* CsLiZnS2 [I-4m2]: HSE06 theoretical band-gap energy 3.77 eV
* La3HfSc2Ga6 [Cmmm]: PBEsol (remark: doubtful: it relaxed to a cell whose proportions differ from the given one's by over 8%) theoretical band-gap energy 0.00 eV